DFT results

formula  system  functional  remark  binding energy (positive if bound) relative to 2 separate atoms of interstitial H 6.4 Å into the amorphous Al2O3 (Fermi level at the VBM of Si) [eV]
O vacancy with added 2 H near the interface of Al2O3 on Si(001)  0.2 Å into the amorphous Al2O3 from interface 1, the upper (001) face of Si against Al2O3  HSE06  one site in one model; the passivant doesn't stay bonded at the defect; includes a wider rearrangement of the stack; its depth differs with its charge; not checked against measurements  -0.05